Simulation summary

MVS gives Hf6TeSe3 (Amm2, orthorhombic) (+1.5% biaxial strain in the (001) plane, other dimensions held) a density of states within about 0.2 eV of the Fermi level of 0.304 states/eV per atom.